First-principles data

[rev-vdW-DF2] W2S3Se (#11), 2D sheet, N = 2 layers: mean nearest-neighbour distance = 2.434 Å, distance between the outermost atomic planes = 9.650 Å, mean layer spacing = 6.236 Å
[HSE06 hybrid DFT] (010) SrScAgSeTe2 surface (#63), film thickness 14.1 Å: mean nearest-neighbour distance = 2.758 Å, separation of the film's two opposite outermost atomic planes = 12.61 Å, shortest interatomic contact = 2.637 Å
[r2SCAN meta-GGA] Sn2Se3 (Pnma), (001) surface, 14.3 Å film: mean nearest-neighbour distance = 2.705 Å, separation of the film's two opposite outermost atomic planes = 13.77 Å, shortest interatomic contact = 2.662 Å
[r2SCAN meta-GGA] (100) tetragonal copper cadmium germanium selenide surface, film thickness 5.7 Å: mean nearest-neighbour distance = 2.338 Å, separation of the film's two opposite outermost atomic planes = 5.768 Å, shortest interatomic contact = 2.295 Å